| Crystal | Symmetry | Method | Remark | ΔH_mix relative to SiO2 (P63/mmc) and GeO2 (P63/mmc) [meV/atom] |
|---|---|---|---|---|
| GeO8Si3 | P3m1 | rigid-ion Morse (force field) | doubtful: the cell and its end members may not have kept one structure | 11.72 |